Calculations on the reaction AlCl3 → AlCl3* (between the inhibitors) at a full inhibitor layer of butanethiol (bound by BuSH → C4H9S* + ½ H2; 6.1 per nm²), less one molecule per cell, on clean (110) facet of W (A = 1.48 nm² per cell) with r2SCAN+rVV10 (remark: not checked against measurements; the inhibitors move aside, over an unknown barrier; the reference layer relaxed to a lower form) yield a reaction energy before product desorption, relative to the separated reactants of -2.08 eV.

Calculations on the initial uptake of dimethylbis(methylcyclopentadienyl)hafnium with no inhibitor on bare ruthenium(0001) versus amorphous HfO$_2$, OH coverage 6.7 nm⁻² (p$_{precursor}$ = 10 Pa) with transition-state theory on rev-vdW-DF2//r2SCAN+rVV10 (no better than guessing on published processes) (remark: this method missed its lab check on sticking probabilities; first steps on ideal surfaces, not a film's selectivity; one patch of a glass that a learned potential made; this approach missed its lab check on selectivity; uptake on HfO2 is rough; uptake on Ru(0001) may be too high) yield a log10 uptake rate on Ru(0001) minus log10 uptake rate on HfO$_2$ at 150 °C of 4.2, a log10 uptake rate on Ru(0001) minus log10 uptake rate on HfO$_2$ at 250 °C of 4.8 and a log10 uptake rate on Ru(0001) minus log10 uptake rate on HfO$_2$ at 350 °C of 5.1.

With transition-state theory on r2SCAN+rVV10, we obtain for the reaction Al(iBu)3 → C12H26Al* + H* (by C-H scission; Al(iBu)3 = triisobutylaluminium) at a full inhibitor layer of aniline (bound by aniline → C6H6N* + ½ H2; 5.4 per nm²), less one molecule per cell, on bare Cu(111) (1.48 nm² cell, gas at 10 Pa) (remark: not checked against measurements; with estimated vibrations) an Arrhenius activation energy at 250 °C, relative to the adsorbed state of 1.34 eV, a log10 of the prefactor of the reaction from the adsorbed state in s⁻¹ at 250 °C of 13.3, a common logarithm of the forward reaction rate coefficient (per second, from the adsorbed state) at 250 °C of 0.3, a log k$_b$ (base 10, backward reaction, s⁻¹) at 250 °C of 6.3 and a log10 of the reaction probability per surface collision at 250 °C of -13.8.

With optB88-vdW//r2SCAN+rVV10, we obtain for the reaction Ru(EtCp)2 → RuC14H17* + H* (Ru(EtCp)2 = bis(ethylcyclopentadienyl)ruthenium) at a full inhibitor layer of butanethiol (bound by BuSH → C4H9S* + H*; 0.7 per nm²) on dried amorphous SiO2, with strained, exposed Si and 1.4 free OH per nm² (1.45 nm² cell) (remark: not checked against measurements; one patch of a glass that a learned potential made; the slab has a lower form) a reaction energy before product desorption, relative to the separated reactants of -0.08 eV.